Formula  Space group  System  Functional  Remark  Result
wet chemical oxidation of the Ge-Si bond in SiGe (cluster model GeH(OH)₂-SiH₃) by aqueous H₂O₂  -  stepwise oxidative pathway, 1 M etchant, 3 added explicit waters  LC-ωPBE-D3(BJ)/SMD//B3LYP-D4  this method missed its lab check; no saddle was found, so a constrained structure stands in for it  G(TS3, Si-O forming) − G(separated reactants) at 25 °C 71.1 kJ/mol
first activated complex formed as HBr splits the gallium–arsenic bond of GaCl₂(H₂O)-AsH₂ (a cluster mimicking GaAs) in aqueous solution  -  3 further explicit waters, etchant at 1 mol/L, its parts already together, a path on which the metal first binds the new group; at this point: H transfer  ωB97M-V/SMD//B3LYP-D4  -  Wiberg bond index of the Ga–As bond to the leaving group 0.84; IAO net charge q(Ga) of the central atom 0.83 e; charge of the departing As atom in the intrinsic atomic orbital basis 0.16 e
ScF3(100) at its fivefold site  -  reaction ScCl2* + F* + HCl(g) → ScCl3* + HF(g) at a top Sc atom (originally bonded to 5 F), 1.62 nm² cell  rev-vdW-DF2//r²SCAN+rVV10  not checked against measurements; a state may be metastable  ΔE_uptake of the ligand 0.45 eV
bare NiAl(110)  -  surface Al atom (bonded to 6 Ni and 3 Al, and to S of the adsorbate; 0.1 Å above the adsorbate-free surface's top heavy atom) beside intact adsorbed COS, coverage 1.08 per nm²  RPBE ΔSCF on r²SCAN+rVV10 geometries  its lab check passed, but had no case like this; at best metastable, as a reacted form is lower  binding energy offset of the aluminum 2p3/2 photoemission peak from the substrate's own peak 0.24 eV
gas-phase reaction Zr2Cl8 → 2 ZrCl4  -  -  ωB97M(2)//PBE0-D3(BJ)  not checked against measurements  dissociation enthalpy ΔH_diss at 298 K 45.3 kJ/mol
baddeleyite-type hafnium oxide  -  mercury-on-hafnium substitution, total magnetic moment 0 μB for q = 0 and 1 μB for q = -1  DD-r²SCAN  -  ΔQ in the one-dimensional configuration coordinate diagram (0/-1) 5.60 amu^½ Å; maximum atomic displacement between charge states 0 and -1 0.87 Å
otherwise chlorine-terminated Si(001) 2x1 surface with rebonded SB-type steps  -  reaction CH3* + H* → CH4(g) (recombinative desorption) at two neighbouring rebonded atoms at a step's foot (Si-CH3 and Si-H), 4.73 nm² surface cell  RPBE//r²SCAN+rVV10  not checked against measurements; a state with two lone dangling bonds may have a lower, spin-polarized form  overall reaction energy, products separated 1.77 eV; ΔE_rxn (adsorbed products, before desorption) 1.94 eV; energy of desorption of the gaseous product -0.17 eV
surface reaction AlCl₃(ads) + CoCl₂(ads) → AlCl₄(ads) + CoCl(ads) on Al/Co-terminated CoAl(110)  -  -  RPBE//rev-vdW-DF2  this method puts whole depositions too far uphill; a bond is so stretched that an adsorbate may be little more than its pieces; the program warned about an electronic state  reaction energy with each species adsorbed separately -0.69 eV
(0001) surface of β-Si₃N₄ with OH and NH coverages of 6.0 and 6.0 nm⁻²  -  Hf atom (in C8H25HfN4; bonded to 4 N, and to O of the surface) of reacted Hf(NMe2)4 (turned into C8H25HfN4 (with H from the slab, on O)), at a coverage of 0.67/nm²  HSE06 ΔSCF on r²SCAN+rVV10 geometries  not checked against measurements; the surface is metastable, as it has a lower form; other products may be lower; less sure for a transition metal in a compound  Hf 4f7/2 core-level shift referenced to Hf bound to 4 N in gaseous TDMAH 0.48 eV
transition state of the gas-phase oxidative addition Rh(C2H4)Cp + H2 → RhH2(C2H4)Cp  -  elementary reaction 2 of 2 in the spin-singlet route  ωB97X-D3(BJ)  -  magnitude of the imaginary vibrational frequency 708 cm⁻¹; overall charge on the first reactant's atoms by Hirshfeld (stockholder) partitioning -0.04 e
InGaZnO₄ (amorphous, low density, 5.24 g/cm³)  -  In atom (bonded to 5 O; 3.83 Å from the defect) at an O vacancy holding one H (charge -1; as H on metal; the missing O was bonded to 2 Ga and 1 Zn; nearest metals Ga at 1.4 Å, Ga at 1.4 Å, Zn at 1.9 Å, Ga at 3.8 Å and In at 3.8 Å)  r2SCAN  not checked against measurements; a learned potential made the glass; metals trap two of the electrons, and in HSE06 such forms are almost never as stable as charge +1; without the cell's charged background, about 0.2 eV higher per unit of positive charge; with the core hole its sign may differ  In 1s XPS binding energy shift (initial-state approximation) referenced to the mean of all In sites in the defect-free film -0.08 eV; In 1s binding energy shift without final-state effects, relative to the same atom in the absence of the defect 0.04 eV
gaseous LaCl3(SMe2)⁺  -  doublet, cation of: trichloro(dimethyl sulfide)lanthanum  ωB97X-D3(BJ)  -  Hirshfeld partial charge on lanthanum 0.97 e; algebraically smallest Hirshfeld charge of an individual chlorine atom -0.27 e; most positive stockholder (Hirshfeld) charge of any Cl atom -0.17 e; Hirshfeld charge on the dimethyl sulfide ligand 0.74 e; Hirshfeld spin on La 0.01; minimum Hirshfeld spin population on any Cl atom 0.00
HfO₂ (polar orthorhombic, No. 29) doped with Sc and Ta on 3.12% and 3.12% of the cation sites respectively  -  zero stress, single Hf₃₀ScTaO₆₄ SQS, homogeneous polarization switching via Pbcm, O ions crossing the cation planes  r²SCAN+rVV10  -  mean anion shift relative to the cation sublattice 0.688 Å; average effective charge carried by an anion during switching -2.04 e
clean Ru(0001) surface  -  full inhibitor layer of ethanol (bound by EtOH → C2H5O* + ½ H2), 1.57 nm² supercell, coverage of 5.7 molecules/nm²  r²SCAN+rVV10  this method missed its lab check on layers' densities and losses  average ΔE of reaction per molecule -0.89 eV; reaction energy of putting back the most weakly held molecule -0.67 eV
Si–Cl bond scission by OH⁻(aq) in the Si(SiH₃)₃–Cl cluster representing a halogen-etched Si surface  -  explicit solvation by 3 extra waters, 1 molar etchant, direct channel, not via an adduct  ωB97M-V/SMD//B3LYP-D4  this method missed its lab check; in ωB97M-V/SMD it lies below a neighboring minimum, so is no barrier from that side  ΔG(25 °C) for separated reactants → TS (Si–Cl cleavage with Si–O formation and 2 H transfers) 34.1 kJ/mol
bare Rh(111)  -  surface Rh atom (bonded to 9 Rh, and to B of the adsorbate; level with the adsorbate-free surface's top heavy atom; one of 2 alike) beside reacted BCl3 (split into BCl2 (on Rh) and Cl (on Rh)), coverage 1.01 per nm²  PBEsol ΔSCF on r²SCAN+rVV10 geometries  its lab check passed, but had no case like this; other products may be lower  Rh 3d5/2 binding energy (referenced to the Fermi level, calibrated to one measured line) 306.83 eV; binding energy offset of the rhodium 3d5/2 photoemission peak from the substrate's own peak -0.39 eV
Ni₂Al₃  P3̄m1  Al_Ni-V_Ni pair  PBEsol  the same calculation in r2SCAN missed its lab check on diffusion in compounds; a lower path may exist  activation energy for migration within the ab plane 2.16 eV; basal-plane diffusion activation energy Q, E_f + E_m, stoichiometric composition at 300 °C 3.21 eV; basal-plane migration barrier relative to the lowest metastable state on the path 1.98 eV; migration barrier along c 2.63 eV; Q∥c (formation plus migration), stoichiometric crystal at 300 °C 3.68 eV
B4 zinc oxide  -  ruthenium-on-zinc substitution, charge +1, spin 5/2, about C3v symmetry, nucleus: Zn with 4 O at 1.95 to 2.01 Å, 3.3 Å from the atom with the most spin, mean of 6 alike  HSE06  -  ⁶⁷Zn quadrupolar coupling constant C_Q 10.5 MHz; EFG asymmetry parameter η 0.48; spin-up minus spin-down electron count in the atom's Voronoi cell 0.008 electrons; net p-electron spin within the atom's projector augmented-wave sphere 0.001 electrons; d-orbital spin population in the atom's PAW sphere 0.005 electrons
Zr-doped polar orthorhombic HfO₂ (Pca2₁) with Zr on 75% of cation sites  -  fully relaxed, one Zr₂₄Hf₈O₆₄ SQS, uniform switching through the tetragonal P4_2/nmc structure  LDA  not checked against measurements  activation barrier for ferroelectric switching 47.3 meV per formula unit; energy of the switched state relative to the initial state, with the dopant sites unchanged 0.0 meV per formula unit; switched charge density along c divided by two (P_s) 56.6 μC cm⁻²
gaseous ClOF  -  name: fluorooxochlorine  ωB97X-D3(BJ)  -  distance between Cl and O 1.476 Å; distance between Cl and F 1.661 Å; angle between the Cl–F and Cl–O bonds 110 °
fluorinated α-Al₂O₃(0001) (5.1 nm⁻² terminal F, 5.1 nm⁻² bridging F) with adsorbed HfCl₄  -  adsorbed without dissociation, 0.73/nm²  r²SCAN+rVV10  not checked against measurements  binding energy to the surface (negative if bound) -1.11 eV
polar Pca2_1 Hf₀.₅Zr₀.₅O₂(111) slab between the (0001) faces of two ruthenium electrodes shorted together  -  6 cation planes thick, ordered alloy, hcp Ru strained to fit the film, abrupt single-domain model, polarization counted from cubic fluorite, with W in place of all the outermost cations and 1 O added for each outermost cation at its top interface  RPBE on r²SCAN+rVV10 geometries  not checked against measurements  interface-averaged electron Schottky barrier in the up-polarized state minus that in the down-polarized state -0.26 eV; E_up − E_down per unit area -0.39 J m-2
reaction Ti(cyclo[CCHCHCHCH])* → Ti* + cyclo[CCHCHCHCH]* on Al-terminated γ-TiAl(110)  -  -  harmonic transition-state theory on RPBE//rev-vdW-DF2  -  log10 of the rate constant of the forward reaction in s⁻¹ at 200 °C -9.9; log10 of the rate constant of the forward reaction in s⁻¹ at 300 °C -5.9; log10 of the rate constant of the forward reaction in s⁻¹ at 400 °C -3.1; log10 of the reverse rate constant in s⁻¹ at 300 °C, per site at unit coverages 12.2
Mg atom dissolved interstitially in amorphous Ti₄₂Si₈N₅₀  -  initially placed in the largest voids and relaxed, averaged over sites  PBEsol on r²SCAN geometries  not checked against measurements; a learned potential made the glass  solution energy with bulk magnesium as the reference state -0.77 eV